Crystal	Space group	Case	Functional	Remark	ΔE_sub [eV]
Al3Cu	P-3m1, #164	substitutional cadmium on the aluminum site (CdAl) (next to 9 Al and 3 Cu), site fraction 1/27	PET-OMat-S (machine-learned potential)	-	0.6
O6ThTi2	C2/c, #15	substitutional hafnium on the titanium site (HfTi), site fraction 1/8	r2SCAN+rVV10	doubtful: it includes the strain energy of another functional's geometry	-0.7
TaMoS4	P-6m2	Sb substituting for Mo, 1 in 4	LAK	doubtful: it includes the strain energy of another functional's geometry	4.7
InGaO3	R32	F substituting for O (next to 2 Ga), 1 in 24	SevenNet-l3i5+D3(BJ) (machine-learned potential)	-	-0.3
ordered Ge0.125Si0.875	P1, #1	substitutional cobalt on the silicon site (CoSi) (site 3 of 7), site fraction 1/28	rVV10	doubtful: it includes the strain energy of another functional's geometry	1.5
MoSe4Te4W3	P3m1, #156	substitutional bromine on the selenium site (BrSe) (site 3 of 4), site fraction 1/12	MACE-MPA-0+D3(BJ) (machine-learned potential)	-	0.6
NaBiH6	R-3	Sn substituting for Bi, 1 in 4	PBE+D3	doubtful: it includes the strain energy of another functional's geometry	-0.6
In2TeP	R-3m	Cl substituting for P, 1 in 7	LAK	doubtful: it includes the strain energy of another functional's geometry	-1.5
Al3LaMg2	P6/mmm, #191	substitutional gold on the magnesium site (AuMg), site fraction 1/12	PET-OMat-S (machine-learned potential)	-	-1.4
SiSn	P1	P substituting for Si (site 4 of 4), 1 in 16	rVV10	doubtful: it includes the strain energy of another functional's geometry	0.1
Se4SnTi	P2/m, #10	substitutional arsenic on the selenium site (AsSe) (next to 1 Sn and 2 Ti), site fraction 1/16	r2SCAN meta-GGA	doubtful: it includes the strain energy of another functional's geometry	1.0
S2Se2TaW	P3m1, #156	substitutional phosphorus on the sulfur site (PS) (next to 3 Ta), site fraction 1/8	PBE+D3(BJ)	-	2.0
Li3Te3Tl	Pm-3m, #221	substitutional tin on the thallium site (SnTl), site fraction 1/4	r2SCAN meta-GGA	doubtful	-0.9
Tl	P63/mmc	In substituting for Tl, 1 in 36	r2SCAN meta-GGA	doubtful: it includes the strain energy of another functional's geometry	0.1
Al3As2GaN2	R3m, #160	substitutional silicon on the nitrogen site (SiN) (next to 3 Al and 1 Ga), site fraction 1/8	DFT (PBE)	doubtful: it includes the strain energy of another functional's geometry	1.6
ordered Ga0.5Al0.5N	P1, #1	substitutional carbon on the nitrogen site (CN) (site 3 of 6), site fraction 1/12	DFT (PBEsol)	doubtful: it relaxed to a cell whose proportions differ from the given one's by over 8%	4.7
Al4AsP2Sb	P-42m, #111	substitutional selenium on the phosphorus site (SeP), site fraction 1/8	DFT (PBE)	-	0.3
Pb3S2Se3Sn2	Cm, #8	substitutional antimony on the lead site (SbPb) (site 1 of 3), site fraction 1/9	DFT (PBEsol)	doubtful	1.1
ordered Sc0.25In0.75N	P-43m, #215	substitutional oxygen on the nitrogen site (ON), site fraction 1/16	SevenNet-0 (machine-learned potential)	-	-3.0
rhombohedral perovskite KNbO3	-	substitutional calcium on the potassium site (CaK), site fraction 1/7	vdW-DF	doubtful: it includes the strain energy of another functional's geometry	-1.7
ordered MoS0.5Se1.5	P3m1, #156	substitutional antimony on the molybdenum site (SbMo) (next to 6 Se), site fraction 1/8	PBE+D3(BJ)	-	4.9
PtS2	P-3m1, #164	substitutional chlorine on the sulfur site (ClS), doped at 1 in 18, biaxially strained by -0.8% in the (0001) plane	DFT (PBEsol)	doubtful: it includes the strain energy of another functional's geometry	0.6
ordered InSe0.5S0.5	Pm, #6	substitutional arsenic on the sulfur site (AsS) (site 2 of 2), site fraction 1/8	r2SCAN+D3(BJ)	-	1.9
SiGe	P3m1	Sb substituting for Ge (next to 4 Si), 1 in 16	DFT-LDA	doubtful: it includes the strain energy of another functional's geometry	0.9
Cu3Pt	Pm-3m	Mn substituting for Cu, 1 in 24	MACE-MPA-0 (machine-learned potential)	-	-0.3
Bi2GeS2Te2	-	substitutional arsenic on the sulfur site (AsS) (6-fold site) in a sheet, site fraction 1/8	SevenNet-l3i5 (machine-learned potential)	-	0.9
GeFe2O4	Fd-3m	Ag substituting for Ge, 1 in 4	DFT-LDA	doubtful: it includes the strain energy of another functional's geometry	2.9
Se2Te2VW	P-6m2, #187	substitutional iodine on the tellurium site (I_Te), site fraction 1/8	rVV10	-	-0.5
ordered In0.25Al0.75As	P-43m, #215	substitutional germanium on the aluminum site (GeAl), site fraction 1/12	PBEsol+D3(BJ)	doubtful: it includes the strain energy of another functional's geometry	1.7
Co3PtSi4	R3, #146	substitutional gallium on the cobalt site (GaCo), site fraction 1/12	DFT (PBEsol)	-	3.3
GeMgP2	I-42d, #122	substitutional aluminum on the germanium site (AlGe), site fraction 1/8	DFT-LDA	-	0.0
Se4SnZr	P-3m1, #164	substitutional bismuth on the tin site (BiSn), site fraction 1/4	PBE+D3(BJ)	-	1.0